DFT results

HSE run on V₂GeSi₃ in Amm2, orthorhombic (remark: doubtful: it includes the strain energy of another functional's geometry) finished: enthalpy of formation = -0.3 eV atom⁻¹